Within r2SCAN meta-GGA, GaAl3AsSb3 in R3m is found to have a lowest ω_opt(Γ) (< 0 if imaginary) of 43.69 cm-1. NbPdGe in P-62m was studied in MACE-MPA-0 (machine-learned potential), where its lowest ω_opt(Γ) (< 0 if imaginary) equals 73.55 cm-1.